Computed values

K3NaTeSeO6 [P3] | PBEsol | V/N 17.7 Å^3/atom
Al2PAs [R3m], neutral As self-interstitial, supercell of 28 atoms | PBEsol | largest displacement of a host atom 1.079 Å
SnSi2Ge3 (100) surface [I-4m2], H-passivated thin film, t = 6.1 Å | optB86b-vdW | calculated lowest direct bandgap 1.033 eV
Ni3In2Bi2 (001) surface [C2/m], film 15.4 angstroms in thickness | r2SCAN | work function φ 4.25 eV
NbRu2Al [P4/mmm] | PBE (remark: without LO-TO splitting) | highest phonon wavenumber at q = 0 (without LO–TO splitting) 360 cm⁻¹
brookite (TiO2), (010) face, film 13.9 angstroms in thickness | rigid-ion Morse (force field) | surface energy per unit area 2.01 J m-2 [observed: TiO2 (brookite, Pbca): mean surface energy 1 J/m² (calorimetry)]
Al2B3As3P2 [Cm] | HSE06@PBE | calculated electronic band gap 0.86 eV
TiCoNiAl [P4mm], (110) surface, 8.3 Å film | LDA | near-Fermi-level density of states (DOS, window half-width ≈ 0.2 eV) 0.742 states/eV per atom
alpha-NaFeO2-type SrHfN2 [R-3m] | PET-MAD-S 1.6 (machine-learned potential) | V/N 14.1 Å^3/atom
Cs2LiGaH5F [Cm] | PBEsol | average distance between F and its 2 nearest neighbours 2.223 Å | average distance between H and its 2 nearest neighbours 1.905 Å
wurtzite AlN [P63mc], (10-10) surface, 8.1 Å film | PBE | ⟨dNN⟩ 1.831 Å | height difference between the highest and lowest nuclei in the film 6.227 Å | shortest interatomic contact 1.774 Å
open-framework Si (Si24) | LDA | calculated max. energy gap near EF 0.418 eV | calculated highest occupied to lowest unoccupied eigenvalue gap 0.418 eV [observed: band gap 1.3 eV (Si24, orthorhombic, direct, approximate value)]
HfZrN2 [P-1], neutral N monovacancy (next to 2 Hf and 4 Zr), supercell of 32 atoms | r2SCAN | near-Fermi-level density of states (DOS, window half-width ≈ 0.4 eV) 0.323 states/eV per atom
Al4TeSe2S [P3m1], I substituting for Se (site 2 of 2), 1 in 8 | PBE0 (remark: doubtful: the run may have ended in a false, metastable or unconverged electronic or spin state) | calculated max. energy gap near EF 0.282 eV | calculated highest occupied to lowest unoccupied eigenvalue gap 0.000 eV | total spin magnetic moment of the cell 0.500 μ_B | highest spin magnetic moment among all atomic sites 0.024 μ_B
SnCuPF [P4/mmm], Ag-on-Cu substitution, 12.5% Ag-doped | r2SCAN | near-Fermi-level density of states (DOS, window half-width ≈ 0.4 eV) 0.146 states/eV per atom
TiPtSi2 [Pmn21], (100) surface, 8.1 Å film | PBEsol | surface energy per unit area 1.31 J m-2